- Ag2MnSnS4 in I-42m, #121: HSE calculated largest spacing between adjacent energy levels near the Fermi level 1.292 eV, calculated E_gap (HOMO-LUMO) 1.292 eV, largest on-site spin moment 4.450 μB [measured: Ag2MnSnS4 (monoclinic): band gap = 2.0 eV]
- CdHg2Zn5S8 in P3m1, #156: RS-DDH+SOC calculated largest spacing between adjacent energy levels near the Fermi level 1.525 eV, calculated E_gap (HOMO-LUMO) 1.525 eV